Computed values

Y2Mo3Si4 (space group Pnma) / DFT-r2SCAN / elongation of the Wulff polyhedron: 1.08 / equilibrium crystal shape (ECS) flatness: 1.012 / area fraction of the dominant facet family in the Wulff shape: 19 % / Wulff-shape surface energy Σγ_hkl A_hkl/ΣA_hkl: 1.87 J m-2 / energy of formation of a 5 nm nanocrystal: -0.444 eV atom⁻¹ / Wulff shape sphericity Ψ: 0.95
HgSc3O (space group Pm-3m, No. 221) / r2SCAN+rVV10 / elongation of the Wulff polyhedron: 1 / equilibrium crystal shape (ECS) flatness: 1 / area fraction of the dominant facet family in the Wulff shape: 40 % / Wulff-shape surface energy Σγ_hkl A_hkl/ΣA_hkl: 1.709 J m-2 / energy of formation of a 5 nm nanocrystal: -1.447 eV atom⁻¹ / Wulff shape sphericity Ψ: 0.96
BiCo2O6 (space group P-31m) / DFT-r2SCAN / elongation of the Wulff polyhedron: 1 / equilibrium crystal shape (ECS) flatness: 1.52 / Wulff-shape surface energy Σγ_hkl A_hkl/ΣA_hkl: 0.87 J m-2 / energy of formation of a 5 nm nanocrystal: -1.023 eV atom⁻¹ / Wulff shape sphericity Ψ: 0.91 / A({0001})/A_total from the Wulff construction: 18.1 %
Sc3Sb2S (space group P-3m1, No. 164) / DFT-r2SCAN / elongation of the Wulff polyhedron: 1.02 / equilibrium crystal shape (ECS) flatness: 1 / area fraction of the dominant facet family in the Wulff shape: 100 % / Wulff-shape surface energy Σγ_hkl A_hkl/ΣA_hkl: 0.522 J m-2 / energy of formation of a 5 nm nanocrystal: -1.288 eV atom⁻¹ / Wulff shape sphericity Ψ: 0.81
Y2La2O (space group P4/mmm, No. 123) / DFT-r2SCAN / elongation of the Wulff polyhedron: 1.1 / equilibrium crystal shape (ECS) flatness: 1 / area fraction of the dominant facet family in the Wulff shape: 39 % / Wulff-shape surface energy Σγ_hkl A_hkl/ΣA_hkl: 0.74 J m-2 / energy of formation of a 5 nm nanocrystal: -0.998 eV atom⁻¹ / Wulff shape sphericity Ψ: 0.95
ZrSi2 (space group Cmcm) / DFT-r2SCAN / elongation of the Wulff polyhedron: 1.1 / equilibrium crystal shape (ECS) flatness: 1.12 / area fraction of the dominant facet family in the Wulff shape: 26 % / Wulff-shape surface energy Σγ_hkl A_hkl/ΣA_hkl: 1.564 J m-2 / energy of formation of a 5 nm nanocrystal: -0.451 eV atom⁻¹ / Wulff shape sphericity Ψ: 0.95
CoSn (space group P6/mmm) / DFT-r2SCAN / elongation of the Wulff polyhedron: 1 / equilibrium crystal shape (ECS) flatness: 1.056 / Wulff-shape surface energy Σγ_hkl A_hkl/ΣA_hkl: 1.20 J m-2 / energy of formation of a 5 nm nanocrystal: 0.213 eV atom⁻¹ / Wulff shape sphericity Ψ: 0.96
IrFe8 (space group I4/mmm, No. 139) / DFT-r2SCAN / elongation of the Wulff polyhedron: 1 / equilibrium crystal shape (ECS) flatness: 1 / Wulff-shape surface energy Σγ_hkl A_hkl/ΣA_hkl: 2.58 J m-2 / energy of formation of a 5 nm nanocrystal: 0.163 eV atom⁻¹ / Wulff shape sphericity Ψ: 0.97
inverse trirutile WCr2O6 / DFT-r2SCAN / elongation of the Wulff polyhedron: 1.27 / equilibrium crystal shape (ECS) flatness: 1 / Wulff-shape surface energy Σγ_hkl A_hkl/ΣA_hkl: 1.46 J m-2 / energy of formation of a 5 nm nanocrystal: -2.273 eV atom⁻¹ / Wulff shape sphericity Ψ: 0.92 / A({001})/A_total from the Wulff construction: 12 %
Y2CuSb4 (space group P-4m2) / r2SCAN+rVV10 / elongation of the Wulff polyhedron: 1 / equilibrium crystal shape (ECS) flatness: 1.075 / area fraction of the dominant facet family in the Wulff shape: 25 % / Wulff-shape surface energy Σγ_hkl A_hkl/ΣA_hkl: 0.97 J m-2 / energy of formation of a 5 nm nanocrystal: -0.617 eV atom⁻¹ / Wulff shape sphericity Ψ: 0.97
In4Ba (space group I4/mmm, No. 139) / r2SCAN+rVV10 / elongation of the Wulff polyhedron: 1.09 / equilibrium crystal shape (ECS) flatness: 1 / Wulff-shape surface energy Σγ_hkl A_hkl/ΣA_hkl: 0.68 J m-2 / energy of formation of a 5 nm nanocrystal: -0.356 eV atom⁻¹ / Wulff shape sphericity Ψ: 0.94 / A({001})/A_total from the Wulff construction: 1.1 %
β-Rb2CO3 (space group Pnma, No. 62) / DFT-r2SCAN (remark: with most of the surface rearranged) / elongation of the Wulff polyhedron: 1.11 / equilibrium crystal shape (ECS) flatness: 1.07 / Wulff-shape surface energy Σγ_hkl A_hkl/ΣA_hkl: 0.284 J m-2 / energy of formation of a 5 nm nanocrystal: -1.837 eV atom⁻¹ / Wulff shape sphericity Ψ: 0.92
Ga2Fe6B (space group P-62m, No. 189) / DFT-r2SCAN / elongation of the Wulff polyhedron: 1.13 / equilibrium crystal shape (ECS) flatness: 1 / area fraction of the dominant facet family in the Wulff shape: 41 % / Wulff-shape surface energy Σγ_hkl A_hkl/ΣA_hkl: 1.965 J m-2 / energy of formation of a 5 nm nanocrystal: 0.037 eV atom⁻¹ / Wulff shape sphericity Ψ: 0.95
Sn3NaSe4 (space group I4/mmm, No. 139) / r2SCAN+rVV10 / elongation of the Wulff polyhedron: 1 / equilibrium crystal shape (ECS) flatness: 1.02 / Wulff-shape surface energy Σγ_hkl A_hkl/ΣA_hkl: 0.348 J m-2 / energy of formation of a 5 nm nanocrystal: -0.563 eV atom⁻¹ / Wulff shape sphericity Ψ: 0.90
Ba3ScCO3F7 (space group Cmcm, No. 63) / r2SCAN+rVV10 / elongation of the Wulff polyhedron: 1.005 / equilibrium crystal shape (ECS) flatness: 1.03 / area fraction of the dominant facet family in the Wulff shape: 52 % / Wulff-shape surface energy Σγ_hkl A_hkl/ΣA_hkl: 0.61 J m-2 / energy of formation of a 5 nm nanocrystal: -3.634 eV atom⁻¹ / Wulff shape sphericity Ψ: 0.93
VS3 (space group P21/m, No. 11) / r2SCAN+rVV10 / elongation of the Wulff polyhedron: 2.12 / equilibrium crystal shape (ECS) flatness: 1.8 / area fraction of the dominant facet family in the Wulff shape: 50 % / Wulff-shape surface energy Σγ_hkl A_hkl/ΣA_hkl: 0.32 J m-2 / energy of formation of a 5 nm nanocrystal: -0.732 eV atom⁻¹